compound; system; method; remark; Zn 1s XPS binding energy shift (initial-state approximation) referenced to the mean of all Zn sites in the defect-free film [eV]; initial-state Zn 1s core-level binding energy shift relative to the same atom in the defect-free structure [eV]
low-density amorphous structure of InGaZnO₄ at 5.24 grams per cubic centimetre; "Zn atom (bonded to 5 O; to 4 O without the defect; 3.79 Å from the defect) at an O vacancy (charge +2; the missing O was bonded to 1 In, 2 Ga and 1 Zn; nearest metals Ga at 1.9 Å, Ga at 2.0 Å, Zn at 2.1 Å, In at 2.5 Å and Zn at 3.7 Å)"; r2SCAN; "not checked against measurements; a learned potential made the glass; includes a lasting rearrangement of the glass; without the cell's charged background, about 0.2 eV higher per unit of positive charge; with the core hole its sign may differ"; -0.05; 0.02